Simulation summary

* WMoS3Se (Cm), sheet, 1 layer: r²SCAN (remark: doubtful) conduction-band effective mass 0.46 m_e
* Ca12N4AsP3 (Pm): PBE conduction-band effective mass 0.46 m_e